Calculations on La4RhAg3 (space group No. 25) (-0.75% biaxial strain in the (100) plane) with r2SCAN+D3(BJ) yield a DOS within ~0.2 eV of EF of 0.821 states/eV per atom, an E(ε) − E(0) of 0.720 meV per atom and an average in-plane stress (tensile positive) of -0.555 GPa. Experimentally, LiInSe2 (Pna21) has a band gap of 2.86 eV. With PBEsol, we obtain for chalcopyrite lithium indium selenide a calculated direct band gap of 1.595 eV. Calculations on HfAlPd6 (space group No. 123) with PET-OMat-S (machine-learned potential) yield a cell volume per atom of 15.5 Å³ per atom. With r2SCAN+SOC, we obtain for CoPd2Zn (space group No. 99) a DOS within ~0.2 eV of EF of 0.516 states/eV per atom, a maximum site-projected spin moment of 1.847 Bohr magnetons and a largest magnitude of the atomic orbital moment μL of 0.082 Bohr magnetons.